DFT results

PBEsol gives a Ta$_{2}$VSi$_{6}$(001) slab in C222 (slab thickness = 13.0 Å) an average DOS within approximately ±0.2 eV of the Fermi level of 0.686 states/eV per atom.

EAM (force field) predicts that Ni$_{3}$Al in Fm-3m has a volume of 12.3 A^3/atom.

PBE predicts that a W$_{3}$Mo$_{2}$(010) slab in Fmmm (slab thickness = 4.5 Å) has an average DOS within approximately ±0.2 eV of the Fermi level of 0.998 states/eV per atom.

LDA gives the (001) surface of Al4GeO8 in C2/m (7.6 Å film) an ionization potential of 6.88 eV.

PW91 gives a neutral Ti vacancy in ZrTiNbN3 in Imm2 (30-atom cell, from the pure elements) (remark: doubtful: it includes the strain energy of another functional's geometry) a formation energy E$_{f}$ of 2.39 eV.

PET-MAD-S 1.6 (machine-learned potential) gives a LaB$_{12}$(001) slab in Fm-3m (slab thickness = 3.8 Å) a surface energy of 2.98 J m-2.

PBEsol predicts that GaAl$_{2}$N$_{3}$ in Cmc2$_{1}$ has a unit-cell parameter a of 3.137 angstrom, a unit-cell parameter b of 16.28 angstrom and a c lattice constant of 5.061 angstrom.

PBEsol gives Hf$_{3}$Zr$_{2}$C$_{5}$ in R-3m a unit-cell parameter a of 3.275 angstrom and a c lattice constant of 40.11 angstrom.

PBEsol predicts that CaBe2Ge2 in P4/nmm has a formation energy from the elements of -0.31 eV/atom.

PBE+U gives a neutral O vacancy (site 1 of 5) in NbVO5 in Cc (28-atom cell) a theoretical HOMO-LUMO gap of 0.691 eV.

RPBE gives LiAgCl$_{2}$ in P4/mmm a mean high-frequency relative permittivity of 3.990.

r2SCAN gives the (010) surface of Hg3Zn2SeTe4 in Cm (6.7 Å film) an ionization potential of 5.36 eV.

PBEsol+SOC gives GeHfSn$_{2}$Si$_{2}$N$_{8}$ in Pm (remark: doubtful: it includes the strain energy of another functional's geometry) a formation energy from the elements of -0.56 eV/atom.

PBE gives TiGeSi in C2/c a volume of 15.1 A^3/atom.

PBEsol gives the neutral point defect Si$_{\mathrm{Ge}}$ in GeSi$_{9}$ in R3m (Si-rich environment, 40 atoms per supercell) a formation energy E$_{f}$ of 0.06 eV.

MACE-MPA-0 (machine-learned potential) gives HfSiO$_{4}$ in I4$_{1}$md a highest Γ-point phonon frequency of the simulation cell of 881.9 cm^-1.